First-principles data

crystal & symmetry & system & functional & remark & result \\
\hline
Al$_4$TiO$_8$ & C2/m & - & HSEsol & - & Debye characteristic temperature from elastic data 833.0 K \\
InTaSe$_4$ & P2/c & +1% uniaxial strain along [100] & HISS+SOC & doubtful & calculated minimum direct band gap 0.726 eV \\
Li$_2$CdSnS$_4$ & I$\bar{4}$2m & +3% biaxial strain in the (001) plane, other dimensions held & DFT (r2SCAN) & - & E$_{strain}$ 12.09 meV/atom; average of the two in-plane principal stresses (tension taken as positive) 2.671 GPa \\
Mg$_2$Sc$_2$Cu$_3$ & R$\bar{3}$m & - & DFT (r2SCAN) & - & V/N 17.7 Å^3/atom \\